Simulation summary

1. orthorhombic C$_{8}$H$_{18}$ClLiN$_{2}$O$_{4}$ (Fdd2, orthorhombic): r2SCAN+rVV10 shifted to the HSE06 gap E$_{onset}$ (direct absorption, α = 1/μm) 6.25 eV, theoretical absorption edge offset above E$_{g}$ 0.06 eV, E$_{onset}$ (direct absorption, α = 10/μm) 6.56 eV, 589 nm absorption coefficient due to k-conserving transitions 0.00 per μm, η$_{max}$ of an ideal 0.5 μm thick solar cell (direct transitions only) 0.0 %
2. InGaSeS (P3m1): r2SCAN+rVV10 average volume of indium atoms by Bader partitioning 22.5 Å^3, average volume of gallium atoms by Bader partitioning 17.3 Å^3, average volume of selenium atoms by Bader partitioning 31.8 Å^3, average volume of sulfur atoms by Bader partitioning 29.8 Å^3
3. rhombohedral BeZnTe$_{2}$ (R3m, rhombohedral): hybrid DFT (HSE06) theoretical band gap E$_{g}$ 2.59 eV
4. monoclinic Bi$_{2}$Sc$_{3}$Se (C2/m, monoclinic): r2SCAN+rVV10 interband ε$_{2}$ at 0.5 eV 8.4, interband ε$_{2}$ at 0.75 eV 11, interband ε$_{2}$ at 1 eV 11, interband ε$_{2}$ at 1.25 eV 12, interband ε$_{2}$ at 1.5 eV 13, interband ε$_{2}$ at 2 eV 12
5. monoclinic Cu$_{2}$Pd$_{8}$Fe (C2/m, monoclinic): DFT (r2SCAN) (remark: metallic, and in good metals electrons carry most of the heat) B/G 3.17, compressional wave velocity 4.82 km s⁻¹, transverse sound velocity 2.27 km s⁻¹, average sound speed v$_{avg}$ 2.56 km s⁻¹, θ$_{D}$ 315 K, κ$_{min}$ 0.89 W/m·K
6. tetragonal PuUBa$_{2}$O$_{6}$ (I4/m, tetragonal): r2SCAN+U theoretical minimum direct band gap 0.74 eV, theoretical band-gap energy (incl. SOC) 0.43 eV
7. HfPdAl (Pnma): DFT (r2SCAN) ρλ product along the least favorable axis 25.4 ×10⁻¹⁶ Ω m²
8. RaPuF6 (R-3m): r2SCAN+U plutonium site moment 3.51 Bohr magnetons